| Compound | Case | Method | Remark | Result |
|---|---|---|---|---|
| (Gd + Ta)-doped rutile TiO2 (16-f.u. cell, Ti sites substituted with 1 Gd and 1 Ta) | lowest-energy configuration in the search, zero-stress geometry, symmetry Cm, a ≤ b along the parent rutile axes | r2SCAN+rVV10 | not checked against measurements; the rutile cell can't hold a distortion that may lower it; functionals disagree on how polar it is; undoped rutile TiO2 comes out much too soft; includes local shifts around the defects | average Ti polar off-centering along a 0.005 Å; average Ti polar off-centering along b 0.005 Å; site-averaged Ti polar displacement δc 0.046 Å |
| P-substituted anatase TiO2 with 4 of the Ti atoms replaced and 1 removed in every 12 formula units | most stable of the configurations tested, unstressed, P1 space group, axes in the ideal anatase setting with a ≤ b | PBEsol | not checked against measurements; the anatase cell is partly reconstructed; includes local shifts around the defects | average Ti polar off-centering along a 0.016 Å; average Ti polar off-centering along b 0.074 Å; site-averaged Ti polar displacement δc 0.015 Å; formal-charge ionic polarization 14.0 μC/cm2 |
| coherent, periodic (001) multilayer of perovskite-phase SrTiO3 and SrHfO3 | 2/2 SL, zero-stress cell, space group 26 (Pmc2₁), pseudocubic frame, a ≤ b | LDA | not checked against measurements; omits the quantum motion that keeps real SrTiO3 non-polar | average Ti polar off-centering along a 0.116 Å; average Ti polar off-centering along b 0.116 Å; site-averaged Ti polar displacement δc 0.000 Å |
| Ruddlesden-Popper Sr5Ti4O13 with 2 Zr for Ti in 2 formula units | lowest arrangement found, stress-free, space group Cc, the ideal Ruddlesden-Popper cell's axes a ≤ b | LDA | not checked against measurements; includes local shifts around the defects | average Ti polar off-centering along a 0.018 Å; average Ti polar off-centering along b 0.018 Å; site-averaged Ti polar displacement δc 0.009 Å |
| rutile TiO2 with 2 In for Ti and 1 O vacancy in 24 formula units | lowest arrangement found, stress-free, space group P1, the ideal rutile cell's axes a ≤ b | PBEsol | not checked against measurements; the rutile cell can't hold a distortion that may lower it; undoped rutile TiO2 comes out much too soft; includes local shifts around the defects | average Ti polar off-centering along a 0.010 Å; average Ti polar off-centering along b 0.009 Å; site-averaged Ti polar displacement δc 0.009 Å |
| anatase TiO2 co-doped with 1 Y and 1 V on Ti sites per 16 formula units | most stable of the configurations tested, unstressed, P1 space group, axes in the ideal anatase setting with a ≤ b | PBEsol | not checked against measurements; includes local shifts around the defects | average Ti polar off-centering along a 0.004 Å; average Ti polar off-centering along b 0.015 Å; site-averaged Ti polar displacement δc 0.032 Å |
| coherent, periodic (110) multilayer of perovskite-phase BaTiO3 and BaSnO3 | 2 and 2 cation planes in turn, stress-free, space group Pma2, pseudocubic axes a ≤ b | PBEsol | not checked against measurements | average Ti polar off-centering along a 0.000 Å; average Ti polar off-centering along b 0.000 Å; site-averaged Ti polar displacement δc 0.168 Å |
| Na/Ta co-doped SrTiO3 perovskite (2 Na replacing Sr and 2 Ta replacing Ti per 8 f.u.) | stress-free SQS, one configuration, sp. gr. Cm, pseudocubic c ≥ b ≥ a | PBEsol | not checked against measurements; omits the quantum motion that keeps real SrTiO3 non-polar; includes local shifts around the defects | average Ti polar off-centering along a 0.091 Å; average Ti polar off-centering along b 0.065 Å; site-averaged Ti polar displacement δc 0.065 Å |